Simulation summary

PBE+D3(BJ) predicts that a freestanding sheet of Sb2OTe2 (-1.5% biaxial strain in its plane) has a mean electron mass of 0.78 m_e.
r2SCAN meta-GGA predicts that a sheet of Sc2Te3 has a mean electron mass of 0.55 m_e.
DFT (PBE) predicts that BiNbO4 (bismuth niobate) [#65] has a mean electron mass of 0.52 m_e.
RPBE gives MgZnSnGeO6 [R3] (at 6 GPa) a mean electron mass of 0.27 m_e.
WC gives BiRbCs2H6 [#225] a mean electron mass of 0.35 m_e.
WC gives TiHfPb2O6 [#107] (at 7.5 GPa) (remark: doubtful) a mean electron mass of 0.81 m_e.
DFT (PBE) predicts that ordered Cd0.5Zn0.5Te [#156] has a mean electron mass of 0.07 m_e.
r2SCAN meta-GGA gives PdCs2I6 [#139] (-0.5% biaxial strain in the (001) plane) a mean electron mass of 0.14 m_e.